{"formula": "monoclinic BaPt(SO₄)₂", "sg": "C2/m, No. 12", "xc": "r2SCAN", "lattice vibrational free energy at 50 K [meV per atom]": 88, "lattice vibrational free energy at 100 K [meV per atom]": 85, "lattice vibrational free energy at 200 K [meV per atom]": 73, "lattice vibrational free energy at 298 K [meV per atom]": 54, "lattice vibrational free energy at 600 K [meV per atom]": -34, "lattice vibrational free energy at 1000 K [meV per atom]": -202}
{"formula": "NaLi2PO4", "sg": "Pnma", "case": "electrons", "xc": "HSE06 with spin–orbit coupling", "thermoelectric power at 600 K and a carrier density of 1e+18 cm⁻³ [μV K⁻¹]": -511, "thermoelectric power at 600 K and a carrier density of 1e+19 cm⁻³ [μV K⁻¹]": -315, "thermoelectric power at 600 K and a carrier density of 1e+20 cm⁻³ [μV K⁻¹]": -138}
{"formula": "CuAu-I ordered In₀.₅Ga₀.₅As", "sg": "P4̄m2, No. 115", "case": "at a temperature of 600 K", "xc": "r²SCAN+rVV10", "median mean free path (MFP) of heat-conducting phonons [nm]": 100, "median group velocity of heat-carrying phonons [km/s]": 2.3, "median phonon lifetime (heat-carrying modes) [ps]": 42}
{"formula": "BaSnTeO6", "sg": "P312", "xc": "r2SCAN", "remark": "signs depend on the cell's orientation", "d22 (SHG) [pm/V]": 0.36}
{"formula": "CuNbTe2", "sg": "P21/m", "xc": "r2SCAN", "linear strain along a (%) per 1% increase in volume": 0.40, "relative change in lattice constant b (%) for a volume expansion of 1%": 0.33, "percent c-axis strain at 1% volumetric strain": 0.36}
{"formula": "tetragonal ZnAu₂O₄", "sg": "I4₁/amd, No. 141", "xc": "r2SCAN", "position of the strongest infrared absorption band [cm^-1]": 575, "maximum IR mode intensity [km/mol]": 2221, "total infrared intensity [km/mol]": 3257, "largest ω_LO among the polar modes [cm^-1]": 702}
{"formula": "orthorhombic YBO₃", "sg": "Cmcm, No. 63", "xc": "r2SCAN", "one-dimensional rms displacement of Y atoms at 298 K [angstrom]": 0.060, "one-dimensional rms displacement of B atoms at 298 K [angstrom]": 0.062, "one-dimensional rms displacement of O atoms at 298 K [angstrom]": 0.070}
{"formula": "Fr2VCl6", "sg": "I4/mmm", "case": "at 300 K", "xc": "r²SCAN+U+rVV10", "lattice thermal conductivity along the a axis [W/(m K)]": 0.99, "phonon thermal conductivity along b [W/(m K)]": 0.99, "κ_lat (c axis) [W/(m K)]": 0.89}
{"formula": "andalusite (Al₂SiO₅)", "case": "at a temperature of 600 K", "xc": "r2SCAN", "frequency at 50% cumulative lattice thermal conductivity [cm^-1]": 96, "frequency at 90% cumulative lattice thermal conductivity [cm^-1]": 372}
{"formula": "monoclinic Na₅AmO₆", "sg": "C2/m, No. 12", "xc": "r2SCAN", "square root of the a-axis mean-square displacement of O at 298 K [angstrom]": 0.090, "u_rms(O) along b at 298 K [angstrom]": 0.088, "root mean square atomic displacement (O, ∥ c, 298 K) [angstrom]": 0.092}
{"formula": "tetragonal Ba₂ZrSe₂S₂", "sg": "I4/mmm, No. 139", "xc": "r²SCAN+rVV10", "root mean square atomic displacement (S, ∥ c, 298 K) [angstrom]": 0.131, "rms vibrational amplitude of sulfur in a direction perpendicular to c at 298 K [angstrom]": 0.108}
{"formula": "trigonal BiMgIO₆", "sg": "P312, No. 149", "case": "at a temperature of 300 K", "xc": "r2SCAN", "median mean free path (MFP) of heat-conducting phonons [nm]": 24, "median group velocity of heat-carrying phonons [km/s]": 2.4, "median phonon lifetime (heat-carrying modes) [ps]": 9.6}